{"compound": "elementary step AlH(CH3)* → AlH* + CH3* on the Al-terminated D0₂₃-ZrAl3(110) slab", "method": "r²SCAN+rVV10//rev-vdW-DF2", "remark": "the same calculation in rev-vdW-DF2 missed its lab check", "transition-state energy relative to the adsorbed reactant [eV]": 0.62}